DFT results

Formula	Symmetry	System	Functional	Remark	Result
gaseous GeH2Cl	-	name: chlorogermyl radical	ωB97M-V without VV10//ωB97X-D3(BJ)	not checked against measurements	average static electronic dipole polarizability 7.27 Å³
wurtzite AlN	P63mc	vacancy of N, charge 0, spin 1/2, about Cs symmetry, nucleus: Al with 4 N at 1.88 to 1.89 Å, 3.05 Å from the atom with the most spin	hybrid DFT (HSE06)	-	quadrupole coupling constant CQ(²⁷Al) 1.61 MHz; quadrupole asymmetry parameter 0.51; net unpaired spin inside the atomic Voronoi polyhedron 0.009 electrons; local s-channel spin population (PAW-sphere projection) 0.002 electrons; p-orbital spin population in the atom's PAW sphere 0.003 electrons; Nd↑ − Nd↓ in the atom's PAW sphere 0.001 electrons
amorphous mixed oxide of indium, gallium and zinc in the atomic proportions 3:1:1	-	O atom (bonded to 3 In; 2.59 Å from the defect) at an O vacancy (charge +2; the missing O was bonded to 2 In and 2 Zn; nearest metals In at 2.0 Å, Zn at 2.3 Å, Zn at 2.3 Å, In at 3.0 Å and Zn at 3.4 Å)	LAK on r²SCAN geometries	such values missed their lab check; a learned potential made the glass; includes a lasting rearrangement of the glass	¹⁷O QCC (C_Q) 2.81 MHz
clean NiAl(110)	-	N atom (bonded to 2 C and Si, and to Al of the surface) of intact adsorbed SiH2(NMe2)2, 1.08 nm⁻² coverage	r²SCAN ΔSCF on r²SCAN+rVV10 geometries	its lab check passed, but had no case like this	binding energy Eb of the nitrogen 1s level with respect to the Fermi energy after calibration to one experimental line 399.31 eV